DFT results

We ran HSE06+D3 on CaHg₂Cd₂O₄(OH)Cl [No. 186] and found that its E_f is -1.23 eV atom⁻¹. We ran r2SCAN meta-GGA on SrNiPd₄Zn₄ [No. 83] and found that its E_f is -0.38 eV atom⁻¹. We ran DFT (PBEsol) on Sc4Ti4WRu6Ir [Fm-3m] and found that its E_f is -0.54 eV atom⁻¹. When Mn₄BBi₂ [No. 140] is calculated with r2SCAN meta-GGA, the E_f is 0.00 eV atom⁻¹.